Simulation summary

According to PW6B95-D3(BJ)//ωB97X-D3(BJ), the gas-phase oxidative addition IrH(PF3)3 + Si2H6 → IrH(SiH3)2(PF3)3 (remark: the same calculation in ωB97M-V missed its lab check on activation energies) has a Δ‡H at 298 K (singlet PES, referenced to separated reactants) of -11.9 kJ/mol.
At the PBEsol ΔSCF on r²SCAN+rVV10 geometries level, a Cl atom (bonded to Mo; one of 3 alike) of intact adsorbed MoCl5 on SiO2(101) (α-cristobalite, OSiMe3: 2.4 nm⁻², OH: 2.4 nm⁻²) (adsorbate coverage of 0.61 per nm²) (remark: its lab check passed, but had no case like this; one of several forms of this termination; less sure, as electrons probably drifted into a level that the hole pulls down) shows an EB(Cl 2p3/2) (adsorbate-free surface E_vac = 0, calibrated to one experimental line) of 204.24 eV.